Calculated properties

Within r²SCAN, Sn substituting for Al at the (112)[1-10] symmetric tilt grain boundary in θ-CuAl2 (one solute atom per 0.83 nm²) (remark: not checked against measurements) is found to have an impurity segregation energy at the most favourable site with respect to a substitutional lattice site in bulk CuAl2 (negative = exothermic) of -0.29 eV.